* monoclinic zirconium titanate in C2/m: r2SCAN absolute value of the nuclear quadrupole coupling constant of titanium 10.8 MHz, highest ν_NQR(Ti) 2.25 MHz
* RbMgPO4 in Pnma: r2SCAN absolute value of the nuclear quadrupole coupling constant of magnesium 2.73 MHz, highest ν_NQR(Mg) 0.755 MHz, P-site Vzz -0.29 ×10²¹ V/m², (Vxx − Vyy)/Vzz at the P site 0.79